Simulation summary

gas-phase dissociation SnMeCl3 → SnCl3 + CH3 by PBE0-D3(BJ)//ωB97X-D3(BJ) (remark: not checked against measurements) → bond dissociation energy D_0 2.80 eV